Computed values

CoNi$_{3}$Pd$_{2}$ in P2/m, no. 10 by hybrid DFT (HSE06) → density of states within about 0.2 eV of the Fermi energy 0.208 states/eV per atom, spin polarization ratio near the Fermi energy -13.09 %, highest spin moment of any atom 2.217 μB